CdI2-type YbI2: theory against experiment

Lattice constant a
- calculated, HSE06+D3: 4.483 Å
- measured: 4.503 Å
- measured: 4.48 Å (CdI2 type (C6))

Lattice constant c
- calculated, HSE06+D3: 7.109 Å
- measured: 6.972 Å

Density
- calculated, HSE06+D3: 5.728 g/cm³
- calculated, PBE: 5.12 g/cm³
- calculated, r2SCAN: 5.66 g/cm³
- measured: 5.8 g/cm³ (hexagonal)